First-principles data

1. clean C54-TiSi₂(001), (cyclopentadienyl)trimethoxohafnium adsorbed, 1.57 nm² supercell: rev-vdW-DF2//r2SCAN+rVV10 (remark: not checked against measurements; the slab has a lower form) E_ads of the molecule (negative = bound) -3.27 eV
2. clean Cu(111), bis(2,4-dimethylpentadienyl)ruthenium adsorbed on a full inhibitor layer of butanethiol (bound by BuSH → C4H9S* + ½ H2; 6.1 per nm²), less one molecule per cell,, 1.48 nm² supercell: r2SCAN+rVV10 (remark: not checked against measurements) E_ads of the molecule (negative = bound) -0.63 eV
3. a-SiO₂ with an OH site density of 4.1 sites/nm², MoO2Cl2 adsorbed on a full inhibitor layer of phenol (bound by phenol + OH* → C6H5O* + H2O; 4.1 per nm²), 1.45 nm² supercell: optB88-vdW//r2SCAN+rVV10 (remark: not checked against measurements; one patch of a glass that a learned potential made; the slab has a lower form) E_ads of the molecule (negative = bound) -0.61 eV
4. clean Pt(111), tricarbonyl(trimethylenemethane)ruthenium adsorbed on a full inhibitor layer of pyridine (bound by pyridine → C5H4N* + ½ H2; 4.2 per nm²), 1.67 nm² supercell: optB88-vdW//r2SCAN+rVV10 (remark: not checked against measurements) E_ads of the molecule (negative = bound) -0.63 eV
5. a-HfO₂ with an OH site density of 6.7 sites/nm², tetrakis(dimethylamido)hafnium adsorbed on a full inhibitor layer of octylphosphonic acid (bound by OctPO3H2 + OH* → PC8H17O3* + H* + H2O; 5.0 per nm²), 1.19 nm² supercell: HSE06-D3(BJ)//r2SCAN+rVV10 (remark: not checked against measurements; one patch of a glass that a learned potential made; the reference layer relaxed to a lower form) E_ads of the molecule (negative = bound) -0.60 eV
6. clean TiN(100), SiH3(NSi2H6) adsorbed on a full inhibitor layer of butanethiol (bound by BuSH → C4H9S* + ½ H2; 5.6 per nm²), less one molecule per cell,, 1.78 nm² supercell: optB88-vdW//r2SCAN+rVV10 (remark: not checked against measurements; its electronic state is in doubt; the reference layer relaxed to a lower form) E_ads of the molecule (negative = bound) -0.56 eV
7. Ru(0001) surface covered by disordered RuO₂ with 3.8 OH/nm² (Ru native-oxide model), HfCl4 adsorbed on a full inhibitor layer of 3-hexyne (bound by hexyne → C6H10*; 0.6 per nm²), 1.57 nm² supercell: optB88-vdW//r2SCAN+rVV10 (remark: not checked against measurements; its electronic state is in doubt; one patch of a glass that a learned potential made) E_ads of the molecule (negative = bound) -2.39 eV
8. bare Ru(0001), HfCl4 adsorbed on a full inhibitor layer of 1,3-diisopropylimidazol-2-ylidene (bound by IiPr → C9H15N2* + ½ H2; 1.9 per nm²), 1.57 nm² cell: rev-vdW-DF2//r2SCAN+rVV10 (remark: not checked against measurements) E_ads of the molecule (negative = bound) -0.42 eV
9. amorphous Ta2O5 with 4.7 OH per nm², H2 adsorbed on a full inhibitor layer of ethanol (bound by EtOH + OH* → C2H5O* + H2O; 4.7 per nm²), 1.27 nm² cell: rev-vdW-DF2//r2SCAN+rVV10 (remark: r2SCAN+rVV10 missed its lab check on layers' densities and losses; one patch of a glass that a learned potential made; the slab has a lower form) E_ads of the molecule (negative = bound) -0.08 eV
10. clean W(110), tetrakis(dimethylamido)hafnium adsorbed on a full inhibitor layer of benzoic acid (bound by PhCOOH → C7H5O2* + ½ H2; 2.0 per nm²), less one molecule per cell,, 1.48 nm² supercell: r2SCAN+rVV10 (remark: not checked against measurements) E_ads of the molecule (negative = bound) -2.30 eV
11. Cu2O(100) with 5.6 bridging OH per nm² (a model of copper's native oxide), carrying the product of O-H* + Ru(EtCp)(dmpd) → O-Ru(EtCp)* + Hdmpd, H2 adsorbed, 1.43 nm² supercell: rev-vdW-DF2//r2SCAN+rVV10 (remark: not checked against measurements; the precursor's own reaction is doubtful) E_ads of the molecule (negative = bound) -0.08 eV
12. Mo(110), with half a layer of O in threefold hollows (2×1), tetrakis(dimethylamido)hafnium adsorbed on a full inhibitor layer of (dimethylamino)trimethylsilane (bound by SiMe3(NMe2) → SiC3H9* + C2H6N*; 1.1 per nm²), 1.82 nm² cell: rev-vdW-DF2//r2SCAN+rVV10 (remark: not checked against measurements; it binds more strongly between the inhibitors) E_ads of the molecule (negative = bound) -0.73 eV